perturbation theory (r²SCAN) gives orthorhombic CdP₂ an electronic permittivity, as AMSET was given it of 8.7.
DFT-r2SCAN gives tetragonal Sc₄ZrN₄ (I4/m) a shear modulus of 125 GPa and a Young's modulus of 303 GPa.
DFT-r2SCAN gives a (311)-oriented orthorhombic LaOS surface (Cmce) a surface energy of 0.7 J/m2.
DFT-r2SCAN gives monoclinic Sr₈Be₂GeSi₅O₁₆(BO₃)₄ (P2) a volume of 12 Å³/atom.
DFT-r2SCAN predicts that ordered inverse spinel MgIn₂O₄ (P4₁22) has a density of 6.03 g/cm³, an energy above competing phases of 27 meV/atom and a cohesive energy of 4.70 eV/atom.
r²SCAN+rVV10 predicts that triclinic In₂Sb(PF₆)₂Cl₃ (P1) has a shear modulus of 4 GPa and a Young's modulus of 11 GPa.
r²SCAN+rVV10 gives a (0001)-oriented trigonal SnSb₂ surface (P-3m1) a work function of 4.9 eV.
r²SCAN+rVV10 gives rhombohedral NaCaSnTaN₄ (R3m) a density of 6.95 g/cm³ and a cohesive energy of 5.13 eV/atom.
DFT-r2SCAN predicts that orthorhombic Li₂Zn₄O₅ (Pnnm) has a bulk modulus of 124 GPa.
DFT-r2SCAN predicts that rhombohedral KIrTe₂ (R-3m) has a volume of 28 Å³/atom.
Experimentally, TlBiTe2 (rhombohedral, R-3m) has a density of 8.06 g/cm³ (experimental density). DFT-r2SCAN predicts that rhombohedral TlBiTe₂ (R3m) has a density of 7.66 g/cm³, an energy above competing phases of 17 meV/atom and a cohesive energy of 2.57 eV/atom.
DFT-r2SCAN gives cubic KTaSb₂O₆ (Pa-3) a calculated band gap of 3.5 eV.
DFT-r2SCAN predicts that orthorhombic LuBiTeO₆ (P2₁2₁2₁) has a shear modulus of 55 GPa.
DFT-r2SCAN predicts that cubic ThAu₂Sn (Fm-3m) has a bulk modulus of 110 GPa.
DFT-r2SCAN gives Cs6Sn2O7 (P21/c) a shear modulus of 13 GPa and a Young's modulus of 33 GPa.
r²SCAN+rVV10 predicts that rhombohedral Li₂Mg₃Ge₂Te₆ (R-3m) has a lowest optical vibration at Γ of 29 cm⁻¹, a highest vibration at Γ, with the longitudinal shift of 351 cm⁻¹ and a mean frequency of the polar vibrations of 45 cm⁻¹.
r²SCAN+rVV10 predicts that cubic Hg₄Sn₂₃ (I-43m) has a shear modulus of 23 GPa and a Young's modulus of 58 GPa.
DFT-r2SCAN gives orthorhombic LaGaAs₂ (Cmc2₁) a largest coupling of a longitudinal thickness vibration of 0.2 %, a largest longitudinal piezoelectric strain coefficient of 2.5 pC/N, a largest longitudinal piezoelectric stress coefficient of 0.19 C/m², a largest transverse coefficient e31,f of a clamped film of 0.29 C/m², a largest longitudinal piezoelectric voltage coefficient of 10.3 mV m/N and a largest harvesting figure e31,f²/ε of 0.4 GPa.
DFT-HSE06 gives orthorhombic NiSO₄ (Cmcm) a calculated band gap of 5.1 eV.
DFT-r2SCAN gives In7SnO12 (R-3) a resistivity at 300 K of 13 μΩ cm.
DFT-r2SCAN gives a (11-3)-oriented monoclinic Ni₄SiB surface (Pm) (no spin) a surface energy of 2.1 J/m2.
DFT-r2SCAN gives trigonal GdAlTeO₆ (P-31c) a density of 6.20 g/cm³, an energy above competing phases of -11 meV/atom and a cohesive energy of 5.55 eV/atom.
DFT-HSE06 gives monoclinic Rb₄Zn₉Sb₁₄ (C2/c) a formation energy of -0.2 eV/atom.
DFT-r2SCAN gives tetragonal ThAl₄C₄ (I4/m) a shear modulus of 113 GPa and a Young's modulus of 279 GPa.
DFT-r2SCAN gives hexagonal Co₄Ni₃Cu (P-6m2) a largest atomic moment of 2.01 μB, a magnetisation of 1.29 T, a size of the spin polarisation at Fermi level of 66 % and a lead of parallel spins over the best other order of 101 meV per magnetic atom.
DFT-r2SCAN gives Na2W2O7 (Cmc21) an electronic permittivity by r2SCAN of 4.31.
DFT-r2SCAN gives perovskite KFeF₃ a density of 3.65 g/cm³ and a cohesive energy of 4.31 eV/atom.
phonons alone in PBEsol, with the spins held in order, at 300 K predicts that ScFeCo2 (Fm-3m) has a phonon-limited resistivity at 300 K of 11.97 μΩ cm and a phonon-limited mean free path of electrons at 300 K of 11.9 nm.
r²SCAN+rVV10 gives the (100) surface of (B3P4H16)(BF4) (P21/m) a surface energy of 0.1 J/m2.
r²SCAN+rVV10 gives KVMoO6 (Cm) a bulk modulus of 66 GPa.
r²SCAN+rVV10 gives monoclinic HfNbONS₂ (P2₁) a calculated least direct gap of 2.07 eV.
r²SCAN+rVV10 gives hexagonal BaW₆Te₆ (P-6) a formation energy of -0.3 eV/atom.